DFT results

| formula | space group | case | theory | remark | result |
|---|---|---|---|---|---|
| In₄AlAs₃Sb₂ | R3m | - | DFT-HSE06 | - | V/N 29.9 Å3/atom |
| MoGeO2 | C2/m | -3% biaxial strain in the (010) plane | DFT-HSE06 | without LO-TO splitting | maximum zone-center phonon frequency (no LO-TO splitting) 640 cm⁻¹ |
| TiCu₂Al | Fm-3m | (001)-plane biaxial strain: +0.8% | DFT-r2SCAN | - | theoretical density 6.242 g/cc; mean NN distance 2.594 angstrom; minimum first-shell coordination distance d_min of Ti 2.594 angstrom; largest Ti–ligand distance in the first coordination shell 2.594 angstrom; out-of-plane strain normal to (001) -1.117 % |
| LiNbRhIn | F-43m | - | RPA@r2SCAN | - | E_f -0.42 eV atom⁻¹ |
| AuAl | Pm-3m | fixed PdAl cell | MS1 | - | density of states within about 0.2 eV of the Fermi energy 0.263 states/eV per atom; average Fermi velocity 11.45 10⁵ m/s |
| Pd₃TeS₃Se₂ | P3m1 | - | HSE06+D3(BJ) | - | calculated band gap 0.00 eV |
| Cs₂Ag₂HfSe₂S₂ | C2 | - | DFT-r2SCAN | - | E_f -1.21 eV atom⁻¹ |
| Hg2Mg2S3Se | Pmm2 | - | DFT-r2SCAN | - | V/N 25.1 Å3/atom |